Calculated properties

Be₂Br₆Hg in C2/c, No. 15 / r²SCAN+rVV10 / Be–Br nearest-neighbor distance 2.16 Å / Hg–Br nearest-neighbor distance 2.61 Å
MoScSi in Pnma, No. 62 / r2SCAN / Mo–Si nearest-neighbor distance 2.52 Å / Sc–Si nearest-neighbor distance 2.76 Å
RbTl2ReF8 in P2/m / r2SCAN / Re–F nearest-neighbor distance 1.87 Å / Tl–F nearest-neighbor distance 2.43 Å / Rb–F nearest-neighbor distance 2.83 Å
Cs₂NiS₄W in Fddd, No. 70 / r²SCAN+rVV10 / W–S nearest-neighbor distance 2.23 Å / Ni–S nearest-neighbor distance 2.24 Å / Cs–S nearest-neighbor distance 3.52 Å
CaPd₆Zn₅ in Cmmm, No. 65 / r2SCAN / Pd–Zn nearest-neighbor distance 2.60 Å / Ca–Pd nearest-neighbor distance 2.81 Å
O₂Sr in Immm, No. 71 / r2SCAN / O–O nearest-neighbor distance 1.50 Å / Sr–O nearest-neighbor distance 2.56 Å
Ga₄LaZn in P6/mmm, No. 191 / r2SCAN / Ga–Ga nearest-neighbor distance 2.59 Å / Zn–Ga nearest-neighbor distance 2.93 Å / La–Ga nearest-neighbor distance 3.28 Å
B11 AuTi / r2SCAN / Ti–Au nearest-neighbor distance 2.72 Å
MnGa2SeS3 in P1 / r2SCAN / Ga–S nearest-neighbor distance 2.29 Å / Ga–Se nearest-neighbor distance 2.40 Å / Mn–S nearest-neighbor distance 2.42 Å
C₃H₉Cl₂CuNO₂ in P2₁/c, No. 14 / r²SCAN+rVV10 / Cu–Cl nearest-neighbor distance 2.25 Å
Ag₃Te in Pm3̄m, No. 221 / r2SCAN / Ag–Ag nearest-neighbor distance 3.05 Å / Ag–Te nearest-neighbor distance 3.05 Å
CoRuScY in F4̄3m, No. 216 / r2SCAN / Sc–Co nearest-neighbor distance 2.85 Å / Y–Co nearest-neighbor distance 2.85 Å / Y–Ru nearest-neighbor distance 2.85 Å
Al₃CuPd₁₂ in P4/mmm, No. 123 / r2SCAN / Pd–Al nearest-neighbor distance 2.72 Å / Pd–Cu nearest-neighbor distance 2.72 Å / Pd–Pd nearest-neighbor distance 2.72 Å
Cl₂HRb in R3̄m, No. 166 / r²SCAN+rVV10 / H–Cl nearest-neighbor distance 1.55 Å / Rb–Cl nearest-neighbor distance 3.28 Å
Ba₃Pt₃Zn in C2/m, No. 12 / r2SCAN / Pt–Zn nearest-neighbor distance 2.61 Å / Pt–Pt nearest-neighbor distance 2.88 Å / Ba–Pt nearest-neighbor distance 3.20 Å
C₂PtTi₄ in Cmcm, No. 63 / r2SCAN / Ti–C nearest-neighbor distance 2.12 Å / Ti–Pt nearest-neighbor distance 2.52 Å